Simulation summary

According to harmonic transition-state theory on optB88-vdW//rev-vdW-DF2, Ir(Me-amd)(CO)₂* → Ir(CH₃NC(CH₃)NCH₂)(CO)₂* + H* over Ir(111) at 6.2 preadsorbed CN per nm² (1.61 nm² cell, Me-amd: N,N'-dimethylacetamidinate) (remark: the same calculation in rev-vdW-DF2 missed its lab check on clean surfaces' barriers; the layer rearranges into a higher form than its reference, and a lower one may exist; the search may have missed a lower arrangement of the layer) has a log10 k_f(200 °C) in s⁻¹ of 0.9, a log10 k_f(300 °C) in s⁻¹ of 2.6, a log10 k_f(400 °C) in s⁻¹ of 3.9 and a log10 γ (reaction probability per gas-phase collision with the surface, no blocking by the layer, 300 °C) of 0.0.
At the harmonic transition-state theory on RPBE//rev-vdW-DF2 level, the reaction CH3C(C)NC(CH2)NC(CH2)CH2* → CH3C(C)NCCH2* + CH2C(CH2)N* on Al/Cu-terminated η2-CuAl(001) (axes b < c < a) shows a log10 k_f(200 °C) in s⁻¹ of 3.8, a log10 k_f(300 °C) in s⁻¹ of 5.6, a log10 k_f(400 °C) in s⁻¹ of 6.9 and a log10 of the backward rate constant in site⁻¹ s⁻¹ at 300 °C and unit coverages of -0.8.
At the harmonic transition-state theory on RPBE//rev-vdW-DF2 level, the reaction CH3OH* → CH3* + OH* on Mo(110) precovered with 8.9 Cl per nm² (1.12 nm² cell) (remark: the layer rearranges into a higher form than its reference, and a lower one may exist; the reactant is unbound in this method, so this means little) shows a log10 k_f(200 °C) in s⁻¹ of -12.3, a log10 k_f(300 °C) in s⁻¹ of -8.2 and a log10 k_f(400 °C) in s⁻¹ of -5.3.
According to harmonic transition-state theory on rev-vdW-DF2, HCOOH(a) → HCO(a) + OH(a) on Ru(0001) precovered with 5.9 × 10¹⁴ CO/cm² (cell cross-section 1.02 nm^2) (remark: this method missed its lab check on clean surfaces' barriers) has a log10 k_f(200 °C) in s⁻¹ of 7.2, a log10 k_f(300 °C) in s⁻¹ of 8.2 and a log10 k_f(400 °C) in s⁻¹ of 8.8.
According to harmonic transition-state theory on RPBE//rev-vdW-DF2, the reaction HfCl* + H* → Hf* + HCl* on Hf/N-terminated HfN(100) (remark: freeing the products takes more than this barrier; a lower minimum lies just before the saddle; only an estimate, as no saddle converged; a reactant or product has no intact minimum) has a log10 of the forward rate constant in s⁻¹ at 200 °C, per site at unit coverages of -18.6, a log10 of the forward rate constant in s⁻¹ at 300 °C, per site at unit coverages of -12.6 and a log10 of the forward rate constant in s⁻¹ at 400 °C, per site at unit coverages of -8.5.
At the harmonic transition-state theory on rev-vdW-DF2 level, the reaction Sc(N(CH3)2)* → Sc(CH3NCH2)* + H* on Sc/Si-terminated ScSi(010) (axes c < a < b) (remark: this method missed its lab check on barriers; the barrier may be too low, as DFT didn't follow the whole path) shows a log10 k_f(200 °C) in s⁻¹ of 7.7, a log10 k_f(300 °C) in s⁻¹ of 8.6, a log10 k_f(400 °C) in s⁻¹ of 9.2 and a log10 of the backward rate constant in site⁻¹ s⁻¹ at 300 °C and unit coverages of 3.9.
At the harmonic transition-state theory on RPBE//rev-vdW-DF2 level, the reaction Rh(acac)(cod)* + O* → Rh(cod)* + CH3C(O)2CHC(CH3)O* on Rh(211) (acac: acetylacetonate, cod: 1,5-cyclooctadiene) (remark: the path may rise further; a lower path, on which other bonds change too, may exist; the barrier may be far too high, as the path may not begin at the reactant's lowest pose; only an estimate, as no saddle converged) shows a log10 of the forward rate constant in s⁻¹ at 200 °C, per site at unit coverages of -3.7, a log10 of the forward rate constant in s⁻¹ at 300 °C, per site at unit coverages of -1.0, a log10 of the forward rate constant in s⁻¹ at 400 °C, per site at unit coverages of 0.9 and a log10 of the backward rate constant in site⁻¹ s⁻¹ at 300 °C and unit coverages of 2.7.
At the harmonic transition-state theory on optB88-vdW//rev-vdW-DF2 level, the reaction W(CH3)6* → W(CH2)(CH3)5* + H* on Si-terminated tetragonal WSi2(112) precovered with 6.4 Cl per nm² (1.24 nm² cell) (remark: the same calculation in rev-vdW-DF2 missed its lab check on clean surfaces' barriers; the surface itself rearranges; an adsorbed state may be short-lived; only a state on top of the layer, and a chemisorbed one may have been missed; the layer has a lower arrangement that the search missed; the layer rearranges into a higher form than its reference, and a lower one may exist; may include a further rebuilding of the surface; only an estimate, as no saddle converged; may be too fast, as any rise to the separated fragments isn't counted) shows a log10 k_f(200 °C) in s⁻¹ of 0.8, a log10 k_f(300 °C) in s⁻¹ of 2.6 and a log10 k_f(400 °C) in s⁻¹ of 3.8.